Relaxed structures from a DFT study of the etch step *InF2 + HF(g) → *InF2-F + H (on 1 O), where F is shared with In and In (HF splitting its H-F bond; once the site has reacted with 2 HF) on bare bixbyite In2O3(111)

They can include metastable forms, forms that only their symmetry keeps from distorting, and reference structures, such as a clean host or a free molecule. Many lattices were held, and may come from another functional. Learned potentials proposed many of the starting structures, and made any amorphous part.

A slab (2 F, 2 H, 48 In and 72 O atoms), relaxed in r2SCAN+rVV10 with the first 40 atoms held:
124
Lattice="14.3236 0 0 -7.1618 12.4046 0 0 0 22.5" pbc="T T F"
O -0.072 6.263 6
O 1.769 9.211 6
O -1.705 9.331 6
O 3.417 6.011 6.369
O -3.668 6.436 6.37
O 0.243 12.359 6.369
O 10.505 0.03 6.508
O 8.788 2.981 6.468
O 1.933 3.287 6.508
O 5.347 3.3 6.468
O 7.343 6.12 6.468
O 9.039 9.083 6.508
In -0.003 8.268 6.784
In 6.966 1.944 6.857
In 9.152 5.06 6.857
In 5.36 5.396 6.857
In -1.804 5.543 6.966
In 3.259 8.071 6.965
In -1.463 11.191 6.966
In 10.611 2.016 7.104
In 3.6 2.203 7.105
In 1.517 5.307 7.093
In 7.267 8.181 7.105
In -3.327 8.433 7.094
In 1.802 11.065 7.093
In 0.326 2.225 7.333
In -5.4 11.005 7.333
In 5.066 11.575 7.333
O 1.904 0.682 7.372
O 12.775 1.308 7.37
O 6.798 10.41 7.373
O 5.116 0.781 7.595
O 11.085 4.04 7.595
O 5.277 7.579 7.595
O -0.346 4.232 7.854
O 3.665 9.989 7.854
O -3.326 10.585 7.854
O 1.596 7.308 8.069
O -1.633 7.364 8.07
O 0.03 10.133 8.069
O 7.223 2.199 8.962
O 5.447 5.034 8.954
O 8.808 5.148 8.963
O 3.464 2.387 9.237
O 7.505 8.19 9.23
O 10.527 1.815 9.258
O 1.918 4.873 9.382
O -3.92 8.29 9.367
O 1.983 11.646 9.384
O 0.257 1.961 9.505
O -5.598 11.143 9.476
O 5.297 11.677 9.484
In 5.609 7.086 9.741
In 2.039 0.835 9.825
In 5.358 1.289 9.775
In 10.533 3.98 9.764
In 6.863 10.205 9.808
In 12.537 1.305 9.995
In -0.009 4.13 9.989
In 7.154 4.129 9.971
In -3.585 10.339 9.973
In 3.578 10.312 9.962
In 1.743 6.944 10.141
In -2.05 7.444 10.128
In 0.309 10.444 10.142
In 8.725 1.142 10.223
In 3.775 4.28 10.203
In 8.979 6.97 10.204
O -0.305 6.284 10.498
O 5.211 8.985 10.529
O -1.6 9.542 10.452
O 1.912 9.006 10.552
O -3.26 12.388 10.596
O -1.941 3.362 10.666
O 10.858 5.86 10.731
O 3.799 6.442 10.727
O 6.848 0.096 10.751
O 5.501 3.122 11.007
O 8.854 3.232 11.005
O 7.097 6.063 10.999
O 1.604 0.919 11.878
O 7.087 10.555 11.887
O 3.679 10.639 12.037
O 12.492 0.901 12.13
O 0.341 4.048 12.119
O -3.861 10.117 12.101
O 9.21 7.503 12.347
O 9.071 0.775 12.415
O 3.212 4.221 12.37
O 0.303 10.276 12.433
In -0.311 6.093 12.648
O -1.933 7.606 12.561
In -1.782 9.682 12.603
O 1.539 7.023 12.653
In 5.388 9.438 12.732
In 2.116 9.229 12.781
In 7.096 0.037 12.903
In -1.519 3.002 12.888
In 10.718 6.064 12.87
In 3.658 6.246 12.866
In -3.835 12.25 12.876
In 1.783 2.735 13.011
In 8.626 9.492 12.995
In -0.003 0.026 13.113
In 8.813 2.935 13.1
In 5.132 3.205 13.114
In 7.326 6.322 13.107
In 3.663 12.313 13.284
O 6.915 2.124 13.525
O -1.898 5.039 13.483
O 8.927 5.015 13.513
O 5.505 5.282 13.503
O 3.851 8.205 13.46
O -1.887 11.589 13.48
O 3.626 1.833 13.626
O 6.947 8.308 13.623
O 10.816 2.764 13.714
O 0.038 1.997 13.97
O -5.496 11.364 13.957
O 5.515 11.243 14.086
F 2.281 10.812 14.257
H 10.867 2.162 14.506
H 5.474 11.187 15.049
F 10.844 0.742 15.151

A slab (2 F, 2 H, 48 In and 72 O atoms), relaxed in r2SCAN+rVV10 with the first 40 atoms held:
124
Lattice="14.3236 0 0 -7.1618 12.4046 0 0 0 22.5" pbc="T T F"
O -0.072 6.263 6
O 1.769 9.211 6
O -1.705 9.331 6
O 3.417 6.011 6.369
O -3.668 6.436 6.37
O 0.243 12.359 6.369
O 10.505 0.03 6.508
O 8.788 2.981 6.468
O 1.933 3.287 6.508
O 5.347 3.3 6.468
O 7.343 6.12 6.468
O 9.039 9.083 6.508
In -0.003 8.268 6.784
In 6.966 1.944 6.857
In 9.152 5.06 6.857
In 5.36 5.396 6.857
In -1.804 5.543 6.966
In 3.259 8.071 6.965
In -1.463 11.191 6.966
In 10.611 2.016 7.104
In 3.6 2.203 7.105
In 1.517 5.307 7.093
In 7.267 8.181 7.105
In -3.327 8.433 7.094
In 1.802 11.065 7.093
In 0.326 2.225 7.333
In -5.4 11.005 7.333
In 5.066 11.575 7.333
O 1.904 0.682 7.372
O 12.775 1.308 7.37
O 6.798 10.41 7.373
O 5.116 0.781 7.595
O 11.085 4.04 7.595
O 5.277 7.579 7.595
O -0.346 4.232 7.854
O 3.665 9.989 7.854
O -3.326 10.585 7.854
O 1.596 7.308 8.069
O -1.633 7.364 8.07
O 0.03 10.133 8.069
O 7.218 2.196 8.962
O 5.442 5.042 8.957
O 8.802 5.172 8.952
O 3.478 2.379 9.242
O 7.487 8.205 9.237
O 10.528 1.825 9.251
O 1.929 4.864 9.381
O -3.931 8.29 9.36
O 1.987 11.644 9.374
O 0.261 1.96 9.504
O -5.603 11.146 9.479
O 5.286 11.679 9.494
In 5.598 7.102 9.747
In 2.048 0.837 9.828
In 5.379 1.265 9.799
In 10.532 3.993 9.759
In 6.857 10.214 9.819
In 12.536 1.318 9.981
In -0.005 4.126 9.986
In 7.15 4.143 9.96
In -3.592 10.336 9.972
In 3.574 10.334 9.98
In 1.748 6.925 10.131
In -2.054 7.443 10.122
In 0.3 10.446 10.133
In 8.719 1.153 10.198
In 3.786 4.268 10.213
In 8.97 6.978 10.203
O -1.612 9.536 10.441
O -0.307 6.278 10.487
O 1.932 8.993 10.51
O 5.19 9.005 10.562
O -3.253 12.379 10.597
O -1.941 3.371 10.663
O 10.854 5.871 10.73
O 3.807 6.439 10.74
O 6.874 0.073 10.795
O 5.516 3.117 11.011
O 8.851 3.288 10.979
O 7.089 6.078 10.999
O 1.625 0.917 11.882
O 7.075 10.559 11.899
O 12.519 0.908 12.111
O 0.352 4.041 12.114
O -3.862 10.116 12.104
O 3.602 10.642 12.122
O 9.141 0.872 12.298
O 3.233 4.207 12.377
O 9.203 7.511 12.352
O 0.302 10.165 12.391
In -0.317 6.08 12.632
O 1.549 6.983 12.618
O -1.935 7.594 12.557
In -1.789 9.673 12.596
In 2.088 9.162 12.703
In 5.366 9.456 12.763
In -1.502 3 12.883
In 10.721 6.07 12.867
In 3.678 6.231 12.874
In -3.792 12.243 12.882
In 1.803 2.729 13.013
In 8.619 9.498 13
In 0.1 12.358 12.997
In 0.014 0.029 13.111
In 8.82 2.954 13.065
In 5.174 3.169 13.121
In 7.332 6.326 13.106
In 10.822 0.011 13.259
O 6.961 2.092 13.535
O -1.899 5.03 13.481
O 8.94 5.023 13.52
O 5.519 5.269 13.507
O 3.807 8.215 13.491
O -1.824 11.577 13.46
O 3.647 1.823 13.634
O 6.928 8.31 13.622
O 10.827 2.728 13.709
O 0.054 1.998 13.97
O -5.479 11.366 13.958
O 5.505 11.262 14.076
F 1.783 11.406 14.157
H 10.897 2.197 14.545
H 5.443 11.271 15.04
F 10.985 0.72 15.173

A slab (2 F, 2 H, 48 In and 72 O atoms), relaxed in r2SCAN+rVV10 with the first 40 atoms held:
124
Lattice="14.3236 0 0 -7.1618 12.4046 0 0 0 25" pbc="T T F"
O -0.072 6.263 6
O 1.769 9.211 6
O -1.705 9.331 6
O 3.417 6.011 6.369
O -3.668 6.436 6.37
O 0.243 12.359 6.369
O 10.505 0.03 6.508
O 8.788 2.981 6.468
O 1.933 3.287 6.508
O 5.347 3.3 6.468
O 7.343 6.12 6.468
O 9.039 9.083 6.508
In -0.003 8.268 6.784
In 6.966 1.944 6.857
In 9.152 5.06 6.857
In 5.36 5.396 6.857
In -1.804 5.543 6.966
In 3.259 8.071 6.965
In -1.463 11.191 6.966
In 10.611 2.016 7.104
In 3.6 2.203 7.105
In 1.517 5.307 7.093
In 7.267 8.181 7.105
In -3.327 8.433 7.094
In 1.802 11.065 7.093
In 0.326 2.225 7.333
In -5.4 11.005 7.333
In 5.066 11.575 7.333
O 1.904 0.682 7.372
O 12.775 1.308 7.37
O 6.798 10.41 7.373
O 5.116 0.781 7.595
O 11.085 4.04 7.595
O 5.277 7.579 7.595
O -0.346 4.232 7.854
O 3.665 9.989 7.854
O -3.326 10.585 7.854
O 1.596 7.308 8.069
O -1.633 7.364 8.07
O 0.03 10.133 8.069
O 7.223 2.199 8.961
O 5.448 5.035 8.954
O 8.808 5.149 8.963
O 3.464 2.388 9.237
O 7.506 8.191 9.229
O 10.527 1.815 9.258
O 1.918 4.874 9.381
O -3.92 8.29 9.367
O 1.983 11.646 9.384
O 0.256 1.961 9.504
O -5.598 11.143 9.476
O 5.297 11.677 9.484
In 5.609 7.087 9.74
In 2.038 0.836 9.825
In 5.357 1.289 9.774
In 10.533 3.98 9.763
In 6.863 10.205 9.806
In 12.537 1.305 9.995
In -0.01 4.13 9.988
In 7.154 4.13 9.97
In -3.584 10.34 9.971
In 3.578 10.313 9.963
In 1.742 6.945 10.139
In -2.051 7.445 10.128
In 0.309 10.445 10.142
In 8.724 1.143 10.223
In 3.776 4.281 10.203
In 8.979 6.971 10.204
O -0.307 6.284 10.497
O 5.211 8.986 10.53
O -1.599 9.542 10.454
O 1.912 9.007 10.553
O -3.26 12.389 10.595
O -1.942 3.362 10.665
O 10.858 5.861 10.732
O 3.8 6.443 10.724
O 6.847 0.097 10.753
O 5.501 3.123 11.005
O 8.853 3.232 11.002
O 7.097 6.065 10.998
O 1.603 0.921 11.878
O 7.086 10.557 11.886
O 3.679 10.64 12.038
O 12.493 0.901 12.131
O 0.341 4.048 12.117
O -3.86 10.12 12.1
O 9.212 7.506 12.347
O 9.071 0.776 12.418
O 3.213 4.222 12.369
O 0.304 10.278 12.437
In -0.311 6.095 12.646
O 1.54 7.023 12.65
O -1.933 7.608 12.565
In -1.782 9.684 12.606
In 5.388 9.44 12.734
In 2.115 9.23 12.783
In 7.096 0.039 12.906
In -1.519 3.003 12.888
In 10.719 6.065 12.872
In 3.66 6.248 12.863
In -3.836 12.252 12.874
In 1.783 2.737 13.01
In 8.626 9.495 12.991
In -0.003 0.028 13.116
In 8.811 2.939 13.097
In 5.132 3.207 13.111
In 7.326 6.325 13.105
In 3.664 12.314 13.286
O 6.915 2.127 13.522
O -1.897 5.04 13.483
O 8.927 5.018 13.51
O 5.506 5.284 13.498
O 3.851 8.206 13.462
O -1.888 11.591 13.48
O 3.626 1.835 13.624
O 6.948 8.311 13.622
O 10.815 2.769 13.709
O 0.039 2 13.971
O -5.495 11.365 13.957
O 5.516 11.244 14.088
F 2.288 10.812 14.263
H 10.867 2.168 14.501
F 10.853 0.752 15.149
H 5.472 11.189 15.051

A slab (3 F, 3 H, 48 In and 72 O atoms), relaxed in r2SCAN+rVV10 with the first 40 atoms held:
126
Lattice="14.3236 0 0 -7.1618 12.4046 0 0 0 25" pbc="T T F"
O -0.072 6.263 6
O 1.769 9.211 6
O -1.705 9.331 6
O 3.417 6.011 6.369
O -3.668 6.436 6.37
O 0.243 12.359 6.369
O 10.505 0.03 6.508
O 8.788 2.981 6.468
O 1.933 3.287 6.508
O 5.347 3.3 6.468
O 7.343 6.12 6.468
O 9.039 9.083 6.508
In -0.003 8.268 6.784
In 6.966 1.944 6.857
In 9.152 5.06 6.857
In 5.36 5.396 6.857
In -1.804 5.543 6.966
In 3.259 8.071 6.965
In -1.463 11.191 6.966
In 10.611 2.016 7.104
In 3.6 2.203 7.105
In 1.517 5.307 7.093
In 7.267 8.181 7.105
In -3.327 8.433 7.094
In 1.802 11.065 7.093
In 0.326 2.225 7.333
In -5.4 11.005 7.333
In 5.066 11.575 7.333
O 1.904 0.682 7.372
O 12.775 1.308 7.37
O 6.798 10.41 7.373
O 5.116 0.781 7.595
O 11.085 4.04 7.595
O 5.277 7.579 7.595
O -0.346 4.232 7.854
O 3.665 9.989 7.854
O -3.326 10.585 7.854
O 1.596 7.308 8.069
O -1.633 7.364 8.07
O 0.03 10.133 8.069
O 5.462 5.035 8.944
O 7.202 2.201 8.953
O 8.808 5.103 8.982
O 3.454 2.382 9.23
O 7.514 8.176 9.227
O 10.528 1.801 9.258
O 1.908 4.877 9.368
O -3.916 8.273 9.356
O 1.97 11.659 9.408
O 0.255 1.956 9.502
O -5.597 11.142 9.468
O 5.297 11.677 9.481
In 5.614 7.077 9.732
In 2.042 0.83 9.81
In 5.354 1.29 9.797
In 10.541 3.96 9.775
In 6.868 10.2 9.798
In 12.548 1.291 10.021
In -0.013 4.125 9.987
In 7.149 4.121 10
In -3.589 10.327 9.962
In 3.582 10.309 9.962
In 8.681 1.165 10.139
In 1.735 6.957 10.141
In -2.05 7.441 10.129
In 3.765 4.29 10.171
In 8.986 6.957 10.208
In 0.306 10.463 10.185
O -0.308 6.277 10.488
O 5.216 8.978 10.508
O -1.594 9.553 10.451
O 1.911 9.026 10.559
O -3.245 12.379 10.585
O 12.381 3.341 10.678
O 10.856 5.839 10.734
O 3.794 6.445 10.695
O 6.907 0.162 10.874
O 5.47 3.143 10.966
O 8.865 3.126 11.045
O 7.103 6.051 11.001
O 1.599 0.913 11.859
O 7.09 10.547 11.868
O 3.706 10.665 12.018
O 0.337 4.044 12.111
O -3.891 10.091 12.057
O 12.523 0.889 12.162
O 3.195 4.234 12.342
O 9.215 7.491 12.337
O -1.941 7.597 12.52
O 0.295 10.294 12.479
In -0.301 6.098 12.639
O 1.538 7.035 12.624
In -1.802 9.662 12.605
In 5.403 9.404 12.705
In 3.646 6.252 12.837
In 2.122 9.255 12.802
In -1.51 3.009 12.921
In 10.729 6.063 12.878
In -3.877 12.237 12.86
O 9.146 0.757 12.995
In 1.786 2.737 12.996
In 8.623 9.48 12.979
In 0.026 0.023 13.124
In 6.914 0.064 13.083
In 5.096 3.252 13.083
In 7.318 6.325 13.112
In 8.815 2.982 13.174
O 6.876 2.236 13.378
O 3.862 8.195 13.413
In 3.853 12.213 13.406
O 8.929 5.047 13.527
O -1.873 5.064 13.494
O 5.486 5.314 13.485
O -2.023 11.514 13.511
O 3.628 1.833 13.584
O 6.958 8.302 13.622
O 10.838 2.88 13.757
H 8.829 0.526 13.967
O 0.064 1.999 13.973
O -5.498 11.345 13.956
O 5.645 11.141 14.12
F 2.632 10.622 14.364
H 10.937 2.217 14.494
F 7.847 0.086 14.923
H 5.618 11.057 15.082
F 11.222 0.837 15.155

A slab (3 F, 3 H, 48 In and 72 O atoms), relaxed in r2SCAN+rVV10 with the first 40 atoms held:
126
Lattice="14.3236 0 0 -7.1618 12.4046 0 0 0 25" pbc="T T F"
O -0.072 6.263 6
O 1.769 9.211 6
O -1.705 9.331 6
O 3.417 6.011 6.369
O -3.668 6.436 6.37
O 0.243 12.359 6.369
O 10.505 0.03 6.508
O 8.788 2.981 6.468
O 1.933 3.287 6.508
O 5.347 3.3 6.468
O 7.343 6.12 6.468
O 9.039 9.083 6.508
In -0.003 8.268 6.784
In 6.966 1.944 6.857
In 9.152 5.06 6.857
In 5.36 5.396 6.857
In -1.804 5.543 6.966
In 3.259 8.071 6.965
In -1.463 11.191 6.966
In 10.611 2.016 7.104
In 3.6 2.203 7.105
In 1.517 5.307 7.093
In 7.267 8.181 7.105
In -3.327 8.433 7.094
In 1.802 11.065 7.093
In 0.326 2.225 7.333
In -5.4 11.005 7.333
In 5.066 11.575 7.333
O 1.904 0.682 7.372
O 12.775 1.308 7.37
O 6.798 10.41 7.373
O 5.116 0.781 7.595
O 11.085 4.04 7.595
O 5.277 7.579 7.595
O -0.346 4.232 7.854
O 3.665 9.989 7.854
O -3.326 10.585 7.854
O 1.596 7.308 8.069
O -1.633 7.364 8.07
O 0.03 10.133 8.069
O 5.459 5.034 8.941
O 7.224 2.178 8.967
O 8.809 5.125 8.969
O 3.453 2.379 9.229
O 7.515 8.18 9.225
O 10.526 1.802 9.267
O 1.906 4.875 9.368
O -3.913 8.277 9.357
O 1.966 11.659 9.419
O 0.255 1.956 9.503
O -5.595 11.143 9.47
O 5.297 11.676 9.482
In 5.615 7.075 9.731
In 2.042 0.83 9.81
In 5.36 1.29 9.782
In 10.54 3.965 9.767
In 6.867 10.2 9.796
In 12.543 1.294 10.015
In -0.015 4.122 9.989
In 7.155 4.118 9.975
In -3.586 10.329 9.962
In 3.577 10.309 9.958
In 1.734 6.954 10.14
In -2.049 7.437 10.126
In 8.715 1.15 10.245
In 3.764 4.287 10.166
In 8.986 6.959 10.202
In 0.305 10.461 10.179
O -0.307 6.276 10.492
O 5.216 8.974 10.503
O -1.592 9.546 10.458
O 1.904 9.021 10.565
O -3.243 12.38 10.592
O 12.381 3.344 10.682
O 10.861 5.844 10.731
O 3.793 6.44 10.695
O 6.871 0.141 10.863
O 5.47 3.144 10.955
O 8.863 3.196 11.021
O 7.101 6.051 10.996
O 1.604 0.914 11.862
O 7.096 10.54 11.867
O 3.719 10.638 12.014
O 0.341 4.039 12.114
O -3.883 10.092 12.061
O 12.546 0.89 12.157
O 3.197 4.227 12.343
O 9.217 7.494 12.331
O -1.938 7.588 12.536
O 0.288 10.301 12.49
O 9.287 0.81 12.554
In -0.299 6.087 12.642
O 1.537 7.031 12.633
In -1.803 9.649 12.61
In 5.407 9.391 12.701
In 3.648 6.243 12.838
In 2.124 9.245 12.798
In -1.511 3.002 12.922
In 10.732 6.067 12.874
In -3.881 12.23 12.856
In 6.835 0.063 13.031
In 1.792 2.734 13
In 8.625 9.476 12.978
In 0.032 0.02 13.122
In 8.835 3.003 13.136
In 5.108 3.25 13.064
In 7.321 6.324 13.103
O 6.904 2.217 13.326
O 3.867 8.181 13.414
In 3.867 12.205 13.369
H 8.885 0.547 13.477
O -1.877 5.052 13.491
O 8.935 5.057 13.538
O 5.494 5.302 13.484
O 3.648 1.825 13.575
O 6.96 8.297 13.627
O -2.041 11.49 13.566
O 10.828 2.872 13.779
O 0.07 1.998 13.979
O -5.495 11.34 13.957
O 5.654 11.139 14.112
F 2.671 10.606 14.349
H 10.916 2.194 14.504
F 8.145 0.192 14.613
F 11.179 0.806 15.127
H 5.611 11.061 15.073

A slab (3 F, 3 H, 48 In and 72 O atoms), relaxed in r2SCAN+rVV10 with the first 40 atoms held:
126
Lattice="14.3236 0 0 -7.1618 12.4046 0 0 0 25" pbc="T T F"
O -0.072 6.263 6
O 1.769 9.211 6
O -1.705 9.331 6
O 3.417 6.011 6.369
O -3.668 6.436 6.37
O 0.243 12.359 6.369
O 10.505 0.03 6.508
O 8.788 2.981 6.468
O 1.933 3.287 6.508
O 5.347 3.3 6.468
O 7.343 6.12 6.468
O 9.039 9.083 6.508
In -0.003 8.268 6.784
In 6.966 1.944 6.857
In 9.152 5.06 6.857
In 5.36 5.396 6.857
In -1.804 5.543 6.966
In 3.259 8.071 6.965
In -1.463 11.191 6.966
In 10.611 2.016 7.104
In 3.6 2.203 7.105
In 1.517 5.307 7.093
In 7.267 8.181 7.105
In -3.327 8.433 7.094
In 1.802 11.065 7.093
In 0.326 2.225 7.333
In -5.4 11.005 7.333
In 5.066 11.575 7.333
O 1.904 0.682 7.372
O 12.775 1.308 7.37
O 6.798 10.41 7.373
O 5.116 0.781 7.595
O 11.085 4.04 7.595
O 5.277 7.579 7.595
O -0.346 4.232 7.854
O 3.665 9.989 7.854
O -3.326 10.585 7.854
O 1.596 7.308 8.069
O -1.633 7.364 8.07
O 0.03 10.133 8.069
O 7.194 2.24 8.947
O 5.463 5.05 8.951
O 8.812 5.127 8.985
O 10.53 1.828 9.242
O 3.446 2.381 9.23
O 7.51 8.185 9.23
O 1.986 11.637 9.343
O 1.901 4.88 9.373
O -3.91 8.293 9.378
O 0.243 1.954 9.51
O -5.59 11.138 9.476
O 5.295 11.672 9.486
In 5.612 7.09 9.739
In 2.029 0.833 9.829
In 5.346 1.286 9.789
In 10.53 3.972 9.787
In 6.871 10.207 9.807
In 12.526 1.285 10.042
In -0.02 4.121 9.987
In 7.154 4.138 10.016
In -3.574 10.341 9.981
In 3.592 10.298 9.962
In 8.682 1.181 10.081
In 1.729 6.955 10.14
In -2.041 7.45 10.13
In 0.31 10.471 10.144
In 3.762 4.292 10.162
In 8.986 6.971 10.209
O -0.312 6.281 10.505
O 5.218 8.99 10.537
O -1.575 9.544 10.478
O 1.91 9.023 10.565
O -3.264 12.386 10.599
O 12.374 3.348 10.68
O 10.864 5.863 10.743
O 3.79 6.452 10.7
O 6.86 0.117 10.773
O 5.458 3.149 10.955
O 7.105 6.073 11.016
O 8.851 3.183 11.075
H 2.42 11.914 11.671
O 1.615 0.924 11.883
O 7.108 10.556 11.881
O 9.312 0.393 12.001
O 0.333 4.05 12.116
O -3.831 10.118 12.113
O 3.674 10.694 12.06
O 12.527 0.883 12.172
O 3.194 4.233 12.343
O 9.218 7.508 12.349
O 0.362 10.318 12.49
O -1.909 7.617 12.595
In -1.744 9.706 12.627
In -0.314 6.082 12.656
O 1.54 7.024 12.652
In 5.401 9.46 12.735
In 3.661 6.248 12.839
In 2.148 9.221 12.802
In -1.51 2.979 12.895
In 10.73 6.091 12.881
In -3.809 12.26 12.881
In 7.184 0.065 12.997
In 1.783 2.742 13.012
In 8.644 9.506 12.996
In 0.014 0.033 13.131
In 5.089 3.236 13.058
In 7.328 6.347 13.125
In 8.771 2.991 13.216
O 6.878 2.184 13.274
O 3.885 8.194 13.433
O -1.917 5.012 13.487
O 5.506 5.294 13.482
O -1.853 11.617 13.48
In 3.695 12.348 13.543
O 3.627 1.85 13.627
O 10.775 2.612 13.632
O 8.939 5.053 13.584
O 6.965 8.329 13.636
O 0.062 2.013 13.988
O -5.473 11.374 13.959
O 5.57 11.194 14.111
F 8.75 0.823 14.355
F 2.504 10.685 14.373
H 10.913 2.219 14.534
H 5.593 11.11 15.073
F 11.418 0.861 15.272

A slab (3 F, 3 H, 48 In and 72 O atoms), relaxed in r2SCAN+rVV10 with the first 40 atoms held:
126
Lattice="14.3236 0 0 -7.1618 12.4046 0 0 0 25" pbc="T T F"
O -0.072 6.263 6
O 1.769 9.211 6
O -1.705 9.331 6
O 3.417 6.011 6.369
O -3.668 6.436 6.37
O 0.243 12.359 6.369
O 10.505 0.03 6.508
O 8.788 2.981 6.468
O 1.933 3.287 6.508
O 5.347 3.3 6.468
O 7.343 6.12 6.468
O 9.039 9.083 6.508
In -0.003 8.268 6.784
In 6.966 1.944 6.857
In 9.152 5.06 6.857
In 5.36 5.396 6.857
In -1.804 5.543 6.966
In 3.259 8.071 6.965
In -1.463 11.191 6.966
In 10.611 2.016 7.104
In 3.6 2.203 7.105
In 1.517 5.307 7.093
In 7.267 8.181 7.105
In -3.327 8.433 7.094
In 1.802 11.065 7.093
In 0.326 2.225 7.333
In -5.4 11.005 7.333
In 5.066 11.575 7.333
O 1.904 0.682 7.372
O 12.775 1.308 7.37
O 6.798 10.41 7.373
O 5.116 0.781 7.595
O 11.085 4.04 7.595
O 5.277 7.579 7.595
O -0.346 4.232 7.854
O 3.665 9.989 7.854
O -3.326 10.585 7.854
O 1.596 7.308 8.069
O -1.633 7.364 8.07
O 0.03 10.133 8.069
O 7.229 2.201 8.958
O 5.458 5.042 8.95
O 8.808 5.16 8.958
O 3.471 2.382 9.235
O 7.489 8.202 9.239
O 10.524 1.821 9.251
O 1.928 4.867 9.371
O -3.927 8.283 9.355
O 1.988 11.643 9.388
O 0.276 1.969 9.493
O -5.606 11.142 9.475
O 5.276 11.679 9.493
In 5.604 7.105 9.746
In 2.05 0.83 9.817
In 5.367 1.277 9.781
In 10.533 3.99 9.757
In 6.852 10.215 9.816
In 12.555 1.332 9.91
In 0.002 4.137 9.979
In 7.157 4.135 9.966
In -3.588 10.329 9.969
In 3.562 10.322 10.002
In 1.751 6.928 10.134
In -2.048 7.442 10.121
In 8.713 1.145 10.214
In 3.791 4.274 10.189
In 8.974 6.974 10.202
In 0.307 10.452 10.153
O -1.601 9.527 10.449
O -0.307 6.277 10.493
O 1.921 8.988 10.539
O -1.933 3.374 10.644
O 5.187 9.015 10.56
O -3.259 12.376 10.582
O 10.864 5.868 10.726
O 3.812 6.433 10.712
O 6.849 0.098 10.772
O 5.51 3.121 10.992
O 8.866 3.257 10.995
O 7.098 6.071 11
O 1.626 0.923 11.872
O 7.081 10.554 11.895
O 12.596 0.929 12.038
O 0.366 4.043 12.108
O -3.865 10.085 12.083
O 3.567 10.65 12.166
O 9.095 0.802 12.35
O 3.236 4.209 12.356
O 9.21 7.483 12.354
O 0.326 10.264 12.404
In -0.314 6.079 12.64
O 1.558 6.955 12.611
O -1.918 7.592 12.579
In -1.768 9.677 12.601
In 2.072 9.106 12.768
In 5.375 9.458 12.771
In -1.462 3.003 12.852
In 10.732 6.068 12.861
In 3.706 6.217 12.852
In -3.817 12.238 12.863
In 7.111 0.037 12.975
In 1.813 2.733 13.012
In 8.629 9.484 12.992
In 0.052 0.021 13.112
In 10.938 0.102 13.12
In 8.824 2.925 13.082
In 5.152 3.192 13.104
In 7.35 6.313 13.11
O 3.873 8.169 13.423
O -1.906 11.573 13.446
O 6.931 2.145 13.502
O -1.905 5.001 13.469
O 8.969 4.989 13.521
O 5.541 5.263 13.498
O 3.643 1.827 13.623
O 6.953 8.305 13.618
O 10.864 2.566 13.683
O 0.061 1.994 13.969
O 5.543 11.302 14.046
O -5.465 11.353 13.953
H 10.894 2.163 14.578
F 1.791 9.781 14.792
F 0.865 11.863 14.834
H 1.311 10.836 14.858
H 5.371 11.347 14.997
F 10.755 0.456 15.111

A slab (3 F, 3 H, 48 In and 72 O atoms), relaxed in r2SCAN+rVV10 with the first 40 atoms held:
126
Lattice="14.3236 0 0 -7.1618 12.4046 0 0 0 25" pbc="T T F"
O -0.072 6.263 6
O 1.769 9.211 6
O -1.705 9.331 6
O 3.417 6.011 6.369
O -3.668 6.436 6.37
O 0.243 12.359 6.369
O 10.505 0.03 6.508
O 8.788 2.981 6.468
O 1.933 3.287 6.508
O 5.347 3.3 6.468
O 7.343 6.12 6.468
O 9.039 9.083 6.508
In -0.003 8.268 6.784
In 6.966 1.944 6.857
In 9.152 5.06 6.857
In 5.36 5.396 6.857
In -1.804 5.543 6.966
In 3.259 8.071 6.965
In -1.463 11.191 6.966
In 10.611 2.016 7.104
In 3.6 2.203 7.105
In 1.517 5.307 7.093
In 7.267 8.181 7.105
In -3.327 8.433 7.094
In 1.802 11.065 7.093
In 0.326 2.225 7.333
In -5.4 11.005 7.333
In 5.066 11.575 7.333
O 1.904 0.682 7.372
O 12.775 1.308 7.37
O 6.798 10.41 7.373
O 5.116 0.781 7.595
O 11.085 4.04 7.595
O 5.277 7.579 7.595
O -0.346 4.232 7.854
O 3.665 9.989 7.854
O -3.326 10.585 7.854
O 1.596 7.308 8.069
O -1.633 7.364 8.07
O 0.03 10.133 8.069
O 5.456 5.04 8.949
O 7.227 2.193 8.965
O 8.808 5.15 8.96
O 3.463 2.383 9.235
O 7.508 8.192 9.231
O 10.523 1.814 9.258
O 1.918 4.876 9.376
O -3.918 8.288 9.366
O 1.977 11.649 9.375
O 0.259 1.964 9.502
O -5.602 11.141 9.478
O 5.301 11.679 9.476
In 5.612 7.09 9.74
In 2.042 0.835 9.819
In 5.366 1.278 9.788
In 10.533 3.981 9.756
In 6.86 10.208 9.807
In 12.537 1.307 9.969
In -0.003 4.133 9.98
In 7.155 4.126 9.968
In -3.584 10.336 9.973
In 3.575 10.321 9.96
In 1.741 6.949 10.141
In -2.045 7.447 10.123
In 8.715 1.135 10.235
In 3.779 4.281 10.187
In 8.979 6.968 10.199
In 0.303 10.466 10.159
O -0.309 6.281 10.502
O 5.213 8.992 10.527
O -1.595 9.535 10.466
O 1.909 9.014 10.553
O -3.265 12.382 10.592
O -1.937 3.365 10.656
O 10.865 5.864 10.725
O 3.8 6.442 10.708
O 6.845 0.098 10.799
O 5.493 3.131 10.985
O 8.869 3.244 10.999
O 7.104 6.061 11
O 1.606 0.929 11.874
O 7.072 10.573 11.897
O 3.694 10.684 12.02
O 12.512 0.909 12.109
O 0.355 4.049 12.112
O -3.87 10.098 12.094
O 9.075 0.789 12.396
O 3.22 4.228 12.361
O 9.202 7.488 12.356
O 0.315 10.281 12.468
In -0.312 6.087 12.649
O 1.544 7.01 12.641
O -1.927 7.596 12.589
In -1.774 9.684 12.616
In 5.375 9.472 12.73
In -1.48 2.993 12.844
In 3.678 6.246 12.847
In 2.126 9.218 12.771
In 10.729 6.072 12.859
In -3.835 12.248 12.871
In 7.102 0.04 13.027
In 1.799 2.74 13.012
In 8.622 9.496 12.99
In 0.008 0.037 13.104
In 8.812 2.924 13.082
In 5.13 3.22 13.095
In 7.343 6.323 13.107
In 3.654 12.373 13.281
O 3.874 8.197 13.424
O 6.906 2.18 13.466
O -1.911 4.999 13.477
O 8.967 4.991 13.53
O 5.521 5.294 13.494
O -1.92 11.579 13.476
O 3.63 1.839 13.62
O 6.943 8.324 13.613
O 10.859 2.541 13.709
O 0.046 2.004 13.975
O -5.502 11.368 13.955
O 5.458 11.361 14.122
F 2.5 10.637 14.292
H 10.886 2.533 14.676
F 7.853 0.006 15.114
H 5.448 11.212 15.076
H 8.88 0.197 15.223
F 10.101 0.579 15.218
